Calculated properties

Within ωB97M-V//ωB97X-D3(BJ), the gas-phase dissociative electron attachment e⁻ + nPrOH → CH2CH2OH⁻ + CH3 (parent molecule: 1-propanol) (remark: not checked against measurements) is found to have a thermochemical threshold energy at 0 K of 3.17 eV.
the OH⁻ + Ba(OH) fragmentation channel in DEA to gaseous Ba(OH)2 was studied in CCSD(T)//ωB97X-D3(BJ) (remark: not checked against measurements), where its thermochemical threshold energy at 0 K equals 2.73 eV.
the I⁻ + GeHI⁺ ion-pair channel of gas-phase GeHI2 under electron impact was studied in ωB97M-V//ωB97X-D3(BJ) (remark: not checked against measurements), where its thermochemical threshold energy at 0 K equals 7.31 eV.
the gas-phase ion-pair formation e⁻ + PH2(CF3) → PH2⁻ + CF3⁺ + e⁻ was studied in B2GP-PLYP-D3(BJ)//ωB97X-D3(BJ) (remark: not checked against measurements), where its thermochemical threshold energy at 0 K equals 10.93 eV.
Within B2GP-PLYP-D3(BJ)//ωB97X-D3(BJ), the gas-phase ion-pair formation e⁻ + HMe-amd → CH3NCCH3⁺ + NHMe⁻ + e⁻ (parent molecule: N,N'-dimethylacetamidine) (remark: not checked against measurements) is found to have a thermochemical threshold energy at 0 K of 8.96 eV.
Within B2GP-PLYP-D3(BJ)//ωB97X-D3(BJ), the gas-phase dissociative ionization e⁻ + InH(OiPr) → InH + OiPr⁺ (rearranged) + 2 e⁻ (remark: not checked against measurements) is found to have a thermochemical threshold energy at 0 K of 7.55 eV.
Within CCSD(T)//ωB97X-D3(BJ), the gas-phase dissociative electron attachment e⁻ + SiH3(NMe2) → SiH2(NMe2) + H⁻ (remark: not checked against measurements) is found to have a thermochemical threshold energy at 0 K of 3.06 eV.
the gas-phase dissociative ionization e⁻ + TiCp2Cl → TiCpCl⁺ + Cp + 2 e⁻ was studied in B2GP-PLYP-D3(BJ)//ωB97X-D3(BJ) (remark: not checked against measurements), where its thermochemical threshold energy at 0 K equals 10.54 eV.